r2SCAN meta-GGA gives In3AlP4 (I-42m) (-2.4% biaxial strain in the (100) plane, other dimensions held) a static relative permittivity of 11.2. rVV10 predicts that Ru2Co3 (C2/m) has a DOS within ~0.4 eV of E_F of 1.310 states/eV per atom, a spin polarization near E_F of -29.07 % and a largest local spin magnetic moment μ_spin of 1.662 μB.